Calculated properties

crystal, system, method, remark, "C 1s binding energy (referenced to the vacuum level of the adsorbate-free surface, calibrated to one measured line) [eV]"
amorphous SiO2 with a surface OH density of 4.1 nm⁻², "C atom (in C8H20HfO4; bonded to 3 H and C; C-C 1.51 Å) of reacted Hf(OEt)4 (split into C6H15HfO3 (on O) and C2H5O (on Si)), adsorbed at a surface density of 0.34 × 10¹⁴ per cm²", PBEsol ΔSCF on r2SCAN+rVV10 geometries, "its lab check passed, but had no case like this; one small patch, and a learned potential made the glass; the surface is metastable, as it has a lower form; other products may be lower", 290.71